First-principles data

Ti6CsC4O4 in P21/m by r2SCAN => mass per unit volume 4.62 g/cc, cohesion energy 6.64 eV atom⁻¹, DOS at the Fermi level 0.127 per eV per atom
Ir2RuCsAs3 in F222, (001) surface plane, slab: large by the study of adsorption in BEEF-vdW (on RPBE's structures) => BEEF-vdW ensemble spread in ΔE_ads(CO) 0.20 eV
HeBa4Sc4O10 in P4/mmm by r2SCAN => theoretical band gap 2.32 eV
CaF2 in Fm-3m by r2SCAN => total magnetic moment per atom 0.00 μB/atom